{"formula": "ZnCr2Te4", "sg": "Fd-3m", "case": "(111) surface, ending in Cr over Zn and, on the other side, ending in Zn over 3 Te", "xc": "r2SCAN+rVV10", "surface energy averaged over both terminations [J/m²]": 0.73, "mean tensile surface stress averaged over in-plane directions [N/m]": 0.0}
{"formula": "(101) ZnPd2CaSr surface", "sg": "Imm2", "case": "Zn-terminated, with Ca beneath and, on the other side, Sr-terminated, with 2 Pd beneath", "xc": "DFT-r2SCAN", "surface energy averaged over both terminations [J/m²]": 0.89, "mean tensile surface stress averaged over in-plane directions [N/m]": 1.3}
{"formula": "(101) ScNdSb surface", "sg": "I4/mmm", "case": "terminated by a half-occupied layer of Nd, with Sc beneath and, on the other side, terminated by a half-occupied layer of Nd, with Sb beneath", "xc": "r2SCAN+rVV10", "surface energy averaged over both terminations [J/m²]": 1.33, "mean tensile surface stress averaged over in-plane directions [N/m]": 1.2}
{"formula": "(001) GaHg2CuTe4 surface", "sg": "I-4", "case": "CuHg-terminated, with 2 Te beneath and, on the other side, terminated by 2 Te, with HgGa beneath", "xc": "r2SCAN+rVV10", "surface energy averaged over both terminations [J/m²]": 0.68, "mean tensile surface stress averaged over in-plane directions [N/m]": 0.8}